With mBJ, we obtain for 2H-copper gallium oxide an electron band mass of 0.56 m0.
With r²SCAN, we obtain for titanium monoselenide (P6$_3$/mmc) (cell parameters taken from TiPo) a near-Fermi-level density of states (DOS, window half-width ≈ 0.2 eV) of 1.237 states/eV per atom and an average electron speed at the Fermi level of 1.706 10⁵ m/s.
With PBEsol, we obtain for Co3NP (Cmcm) a mass density of 7.894 g/cm^3, an average nearest-neighbor distance of 1.961 angstrom, a cell parameter a of 2.802 angstrom, a cell length b of 9.833 angstrom, a lattice parameter c of 6.773 angstrom and a ⟨d⟩ from the Co site to its 2 NNs of 1.922 angstrom.
With MACE-MPA-0 (machine-learned potential), we obtain for SnPb2O4 (Pmc21) a mean atomic volume of 19.3 Å3/atom.